Calculated properties

Calculations on the 180° (010) wall between ferroelectric domains of Pca21 orthorhombic Hf0.250Zr0.750O2 (continuous tetragonal order, polar layers lined up across the wall, single disorder realization, 216 sites) with r2SCAN on r2SCAN+rVV10 geometries (remark: not checked against measurements) yield an E_DW of 314 mJ/m² and a mean barrier for the wall to move one step, held flat (with oxygen staying in its cation tetrahedron) of 29 mJ/m².
Calculations on Li on Zn's site next to N on O's site in InGaZnO4 [P2/m] (Ga and Zn ordered in rows, charge +3, spin 1/2, on the O site with 2 Ga and 2 Zn at a mean 1.99 Å, about C1 symmetry, nucleus: In with 6 O at 2.08 to 2.24 Å, 3.05 Å from the atom with the most spin) with HSE06 (remark: the isotropic part lacks core polarization) yield a ¹¹⁵In isotropic hyperfine constant of 37.7 MHz and an anisotropic ¹¹⁵In hyperfine interaction constant b (A∥ = a + 2b) of 3.88 MHz.
With HSE06-D3(BJ)//r2SCAN+rVV10, we obtain for the reaction SiF4(g) → SiF3* + F* (dissociative adsorption) at two neighbouring rebonded atoms at a step's foot (bare Si and bare Si) on otherwise H-passivated Si(001)-2×1 surface with rebonded SB steps (4.73 nm² supercell) (remark: not checked against measurements) a ΔE_ads before reaction (negative if bound) of 0.06 eV and a product energy referenced to the separated reactants of -2.20 eV.
Calculations on hydroxylated monoclinic HfO2(-111) (2.3 terminal OH and 2.3 bridging OH per nm²) with adsorbed Cr(CO)6 (intact molecule, surface coverage 0.76 nm^-2) with rev-vdW-DF2//r2SCAN+rVV10 (remark: not checked against measurements; a bond of the surface opens) yield an adsorption energy (negative if bound) of -0.78 eV.
With rev-vdW-DF2//r2SCAN+rVV10, we obtain for the reaction Y* + 3 F* + 2 SiCl4(g) → Y vacancy + YFCl2(g) + 2 SiFCl3(g) at a top Y atom (originally bonded to 8 F) on YF3(010) (1.66 nm² cell) (remark: r2SCAN+rVV10 missed its lab check on which materials etch) a net reaction energy per atom removed of 4.81 eV.
Calculations on Ir in an interstitial position in beta-Si3N4 (total magnetic moment 1 μB for q = 0 and 0 μB for q = -1) with HISS yield a mass-weighted displacement ΔQ between charge states 0 and -1 of 5.60 amu^½ Å and a max. atomic displacement, 0/-1 of 0.35 Å.
With HSE06-D3(BJ)//r2SCAN+rVV10, we obtain for the reaction Br* + H* → HBr(g) (recombinative desorption) at two neighbouring atoms of a step's edge (Ge-Br and Ge-H) on otherwise H-passivated Si(001)-2×1 surface with non-rebonded SB steps (4.73 nm² supercell) (remark: r2SCAN+rVV10 missed its lab check on barriers; a spin crossing wasn't calculated; a state with two lone dangling bonds may have a lower, spin-polarized form; its electronic state is in doubt; the saddle may be that of another motion) a ΔE‡_overall, largest rise from any state to a subsequent one, desorption step included of 2.64 eV.
Calculations on interstitial As in diamond-cubic Ge [Fd-3m] (charge -1) with r2SCAN (remark: rough, as an atom is too loosely held to be harmonic) yield a minimum principal value of the onsite force-constant tensor Φ_ii of the arsenic atom of 6.4 eV/Å², a middle eigenvalue of the on-site force-constant matrix of As of 9.9 eV/Å² and an As self-force constant along the stiffest principal axis of 16.3 eV/Å².
Calculations on GaMe2(OiPr) adsorbed on α-cristobalite SiO2(101) with 4.9 single silanols per nm² (intact molecule, surface coverage 0.61 nm^-2) with r2SCAN+rVV10 yield a minimum Ga-O distance between adsorbate Ga and surface O of 2.14 Å, a smallest H-acceptor separation among surface-donated O-H···O hydrogen bonds of 1.63 Å, a largest change in Ga-O bond length on adsorption of 0.120 Å and a largest change in C-O bond length on adsorption of 0.031 Å.
With r2SCAN+rVV10, we obtain for a 5-layer stack of BN in Ab Bc Ab Ca Ac stacking (bottom-up stacking notation, uppercase anions) (remark: not checked against measurements) a VB maximum position w.r.t. the vacuum above the slab (at 0.95 of the Γ→K segment) of -6.095 eV, a projected weight of the highest-energy valence band state on layer 1 from the bottom of 0.00 %, a projected weight of the highest-energy valence band state on layer 2 from the bottom of 0.00 %, a projected weight of the highest-energy valence band state on layer 3 from the bottom of 1 %, a projected weight of the highest-energy valence band state on layer 4 from the bottom of 38 % and a projected weight of the highest-energy valence band state on layer 5 from the bottom of 61 %.
With DD-PBE0, we obtain for the N_O defect in amorphous Ga2O3 (O site with O–Ga bonds of 1.83, 1.91 and 1.92 Å before defect formation, ε_F at the CBM, μ = ½E(N2) and ½E(O2)) (remark: a learned potential made the glass; not checked against measurements, and a related check on crystals missed; a single hole may be bound too weakly; one site in one model) an E_form, charge state 0 of 4.44 eV.
With r2SCAN with HSE06 band edges, we obtain for Ar in an interstitial position in anosovite-type Ta3N5 (growth conditions chosen to minimise the dopant's formation energy, Ar chemical potential 0 eV referenced to the element) (remark: a lower state may be missing; not checked against measurements) a formation energy (charge 0, Fermi level at VBM) of 3.69 eV and an E_form (E_F at midgap) of 3.69 eV.
Calculations on V_O near the a-SiO2/a-InGaZnO4 interface (6.3 Å into the amorphous InGaZnO4 from interface 2, total charge +1, reaction: H in the O vacancy → the vacancy + H on a nearby anion) with r2SCAN (remark: one path at one site in one model; only H's modes are counted; not checked against measurements) yield a zero-point energy contribution to the forward reaction barrier for hydrogen (¹H) of -0.058 eV, a ZPE correction to the forward barrier (D) of -0.041 eV, a ΔE_ZPE,rev (H) of -0.184 eV, a zero-point correction to the reverse barrier with deuterium of -0.130 eV, a zero-point energy contribution to ΔE of reaction, with hydrogen of 0.126 eV and a ΔE_ZPE (reaction, D) of 0.089 eV.
Calculations on the step NH3* + F* → NH2* + HF* on Ir(111) with a preadsorbed F coverage of 13.6 nm⁻² (supercell area of 1.03 nm²) with harmonic transition-state theory on optB88-vdW//rev-vdW-DF2 (remark: the same calculation in rev-vdW-DF2 missed its lab check on clean surfaces' barriers; only an estimate, as no saddle converged; may be too fast, as any rise to the separated fragments isn't counted) yield a log₁₀(k_1/s⁻¹), forward step, per site with θ = 1 for each adsorbed reactant, T = 200 °C of 1.3, a log₁₀(k_1/s⁻¹), forward step, per site with θ = 1 for each adsorbed reactant, T = 300 °C of 3.4 and a log₁₀(k_1/s⁻¹), forward step, per site with θ = 1 for each adsorbed reactant, T = 400 °C of 4.9.
With HSE06 on r2SCAN+rVV10 geometries, we obtain for wurtzite MgO with 8 Be for Mg in 16 formula units (single SQS, zero stress, space group P1) (remark: not checked against measurements; the wurtzite cell's phonons weren't tested) a theoretical band gap of 6.38 eV.
With ωB97M-V//ωB97X-D3(BJ), we obtain for the gas-phase dissociation B(OMe)2 → B(OMe) + OCH3 (remark: not checked against measurements) a ΔE_diss(0 K) of 3.44 eV.
Calculations on the reaction H2* → 2 H* on Mo(110) precovered with 2.3 (Cp) per nm² (1.75 nm² cell) with rev-vdW-DF2 (remark: this method missed its lab check on clean surfaces' barriers; an adsorbed state may be short-lived) yield a forward activation barrier from the adsorbed reactant of 0.02 eV.
Calculations on the reaction Mo(N(CH3)2)2* + H* → Mo(N(CH3)2)* + HN(CH3)2* on Si-terminated hexagonal MoSi2(10-11) with r2SCAN+rVV10//rev-vdW-DF2 (remark: this method puts whole depositions too far uphill) yield a reaction energy at infinite separation of the adsorbed species of -0.06 eV.
Calculations on dissociative electron attachment to gas-phase (CF3CO)2O producing CF3CO2⁻ and CF3CO (parent molecule: trifluoroacetic anhydride) with r2SCAN-D4//ωB97X-D3(BJ) (remark: not checked against measurements) yield a thermochemical threshold at 0 K of -0.58 eV.
With transition-state theory on r2SCAN+rVV10, we obtain for RuO4 adsorbed on a full inhibitor layer of butanethiol (bound by BuSH → C4H9S* + ½ H2; 6.1 per nm²) on Cu (111), bare (surface cell area 1.48 nm²) (remark: not checked against measurements; the adsorbed precursor is ionized, so this holds only at about one per cell; with estimated vibrations) an Arrhenius activation energy of molecular desorption at 250 °C of 0.79 eV, a log10(A_des / s⁻¹) for molecular desorption at 250 °C of 15.4, a 150 °C rate constant for desorption as the intact molecule, as log10(k/s⁻¹) of 6.0, a 250 °C rate constant for desorption as the intact molecule, as log10(k/s⁻¹) of 7.8 and a 350 °C rate constant for desorption as the intact molecule, as log10(k/s⁻¹) of 9.0.
With ωB97M-V//ωB97X-D3(BJ), we obtain for gaseous ZnMe(vinyl) (name: methyl(vinyl)zinc) (remark: not checked against measurements) a vertical ionisation energy (VIE) of 9.54 eV and an adiabatic ionisation potential (AIP) of 8.95 eV.
With RPBE on r2SCAN geometries, we obtain for an Ag atom occupying a N lattice site in cubic ZrN [Fm-3m, cubic] (Δμ_i ≤ 0 and vacancy E_f ≥ 0 as the only bounds on the rich limits, no limits from other compounds) (remark: not checked against measurements) a dissolution energy of Ag from bulk Ag (Zr-rich) of 4.75 eV and a dissolution energy of Ag from bulk Ag (N-rich) of 6.72 eV.
With LC-ωPBE-D3(BJ)/SMD//B3LYP-D4, we obtain for the aqueous cleavage of the Si-O bond of Si(OH)3-OCH3 (a cluster model of deposited SiO2) by HF with H3O⁺ (associative mechanism, 3 additional explicit waters, preformed etchant complex at 1 mol/L) (remark: this method missed its lab check) a Gibbs free energy barrier at 25 °C (largest rise from the reactants or any preceding minimum) of 60.3 kJ/mol and a log10 of the per-bond transition state theory rate in s⁻¹ at 25 °C with 1 M preformed etchant complex of 2.2.
With RPBE on r2SCAN geometries, we obtain for Au in an interstitial position in cubic TiC [Fm-3m, cubic] (remark: not checked against measurements; it pushes an atom of C off its site) a solution energy of Au relative to bulk Au of 7.21 eV.
With BEEF-vdW on rescaled rev-vdW-DF2 geometries, we obtain for outward O diffusion at Al-terminated θ-CuAl2(001) (1.4 O/nm², most stable site at 2.15–5 Å depth → most stable site at depth ≤ 2.15 Å) (remark: not checked against measurements) an overall activation barrier E_a (not ZPE-corrected) of 1.14 eV.
With PBE0-D3(BJ)//ωB97X-D3(BJ), we obtain for the removal of one hydrogen atom from an isolated ZrH3 molecule to leave ZrH2 (remark: not checked against measurements) a ΔE_diss(0 K) of 2.94 eV.
Calculations on the aqueous cleavage of the B-O bond of B(OH)2-OB(OH)2 (a cluster model of B2O3) by water (3 further explicit waters, in pure water, associative path) with PBE0-D3(BJ)/SMD//B3LYP-D4 (remark: this method missed its lab check; the change with temperature is unreliable) yield a common logarithm of the transition-state theory (TST) rate per bond per second in pure water at 80 °C of 4.5 and a common logarithm of the transition-state theory (TST) rate per bond per second in pure water at 160 °C of 4.5.
With r2SCAN+rVV10, we obtain for the reaction [C4H10O3Si]H* + Ru(EtCp)2 → [C4H10O3Si]Ru(EtCp)* + EtCpH (Ru(EtCp)2 = bis(ethylcyclopentadienyl)ruthenium) at a full inhibitor layer of butyltrihydroxysilane (bound by Si(nBu)(OH)3 → SiC4H11O3* + ½ H2; 5.6 per nm²), less one molecule per cell, on bare TiN(100) surface (surface cell area 1.78 nm²) (remark: not checked against measurements; from a constrained structure, not a true saddle) a saddle-point energy relative to the isolated reactants of 5.48 eV and a surface reaction barrier starting from the adsorbed state of 6.14 eV.
Calculations on a free-standing 1.86 nm thick (111) film of NiSi2 [Fm-3m] (18 atomic layers, both faces Si-terminated and cut 0.78 Å above the next Ni layer, 300 K, current along [10-1]) with PBEsol on rescaled r2SCAN geometries (remark: not checked against measurements) yield a ballistic conductance per unit width at E − E_F = -0.2 eV of 10.4 G₀/nm, a ballistic conductance per unit width at E − E_F = -0.1 eV of 11.9 G₀/nm, a ballistic conductance per unit width at E − E_F = +0.1 eV of 12.9 G₀/nm and a ballistic conductance per unit width at E − E_F = +0.2 eV of 13.3 G₀/nm.
With HSE06, we obtain for an O vacancy with added H near the interface of amorphous HfO2 on amorphous InGa3Zn2O8 (2.0 Å into the amorphous HfO2 from interface 1) (remark: one site in one model; includes a wider rearrangement of the stack; a lower structure may be missing; the passivant doesn't stay bonded at the defect; not checked against measurements) a passivation reaction energy referenced to H2 molecules, with the Fermi level at mid-gap of amorphous InGa3Zn2O8 (negative = exothermic) of -2.67 eV.
With rev-vdW-DF2, we obtain for W adatom, S side, on free-standing monolayer Janus 2H-WSSe (remark: the same atoms are lower as another defect; such values missed their lab check) a (-/2-) double acceptor level above the valence band of 2.25 eV, a (-/2-) double acceptor level below the conduction band of -0.50 eV and a (-1/-2) transition level referenced to vacuum of -3.39 eV.
With scalar-relativistic LDA, we obtain for an isolated Be⁰–Ag⁰ atom pair (lowest electronic state found, relative to the separated-atom limit) (remark: not checked against measurements) an interatomic potential at 0.9 Å of 52.04 eV, an interatomic potential at 1 Å of 31.46 eV, an interatomic potential at 1.1 Å of 19.16 eV, an interatomic potential at 1.2 Å of 11.59 eV, an interatomic potential at 1.3 Å of 6.781 eV and an interatomic potential at 1.4 Å of 3.644 eV.